DFT results

Crystal, Space group, Functional, Result
Ti3Zn2CuGa6, "C2/m, No. 12", r²SCAN+D3(BJ)-ATM, formation energy -0.43 eV per atom
ZnCuTeF, "P4/nmm, No. 129", r²SCAN, ρ 6.993 g/cm³; mean nearest-neighbour (NN) spacing 2.432 Å; cell length a 3.776 Å; lattice parameter c 9.178 Å; average distance from the Zn site to its 4 nearest neighbors 2.227 Å